Simulation summary

Task: estimate the PET-OMAD-S (machine-learned potential) result for trigonal SrAl2SiSn (space group P3m1).
Answer: lowest optical phonon at the zone centre (negative if imaginary) 65.25 cm⁻¹

Q: What does SevenNet-0 (machine-learned potential) give for trigonal B3GaN4 (space group P3m1)?
A: The lowest optical phonon at the zone centre (negative if imaginary) is 145.6 cm⁻¹.

Q: What does PBEsol give for rhombohedral In2Ga3NAs4 (space group R3m) (ε_biax = +2% in the (0001) plane)?
A: The lowest optical phonon at the zone centre (negative if imaginary) is 35.04 cm⁻¹.

Q: What does PET-OMAD-S (machine-learned potential) give for rhombohedral Hf2In2N (space group R-3m) (at 8 GPa)?
A: The lowest optical phonon at the zone centre (negative if imaginary) is 66.29 cm⁻¹.

Task: estimate the PET-MAD-S 1.6 (machine-learned potential) result for Na5CuO2Te (space group P4/mmm).
Answer: lowest optical phonon at the zone centre (negative if imaginary) 95.71 cm⁻¹, mean lattice thermal conductivity at 300 K 2.660 W/(m K), lattice thermal conductivity across the c axis at 300 K 3.094 W/(m K), lattice thermal conductivity along the c axis at 300 K 1.792 W/(m K) and mean lattice thermal conductivity at 300 K with a single isotope of each element 2.674 W/(m K)

Q: What does GAM give for ZnBr3 (space group C2)?
A: The lowest optical phonon at the zone centre (negative if imaginary) is 31.35 cm⁻¹, the mean electronic relative permittivity is 3.613 and the long-wavelength refractive index (mean over directions) is 1.901.

Task: estimate the r2SCAN result for hcp Ru (space group P6_3/mmc) (+2% uniaxial strain parallel to [1-100]) (remark: doubtful: the k-mesh, or the interpolation on it, may be too coarse).
Answer: lowest optical phonon at the zone centre (negative if imaginary) 193.2 cm⁻¹

Q: What does PBEsol give for orthorhombic YGaAl3N5 (space group Imm2)?
A: The lowest optical phonon at the zone centre (negative if imaginary) is 87.43 cm⁻¹, the mean electronic relative permittivity is 5.697 and the long-wavelength refractive index (mean over directions) is 2.387.